Calculated properties

| Crystal | Symmetry | Case | Theory | Result |
|---|---|---|---|---|
| Ru2GaAl | Fm-3m | on the lattice of Co2GaAl | SCAN | density of states within about 0.2 eV of the Fermi level 0.609 states/eV per atom; mean Fermi velocity 6.448 10⁵ m/s |
| Nb2Cu | #140 | - | r²SCAN+rVV10 | density of states within about 0.2 eV of the Fermi level 0.805 states/eV per atom |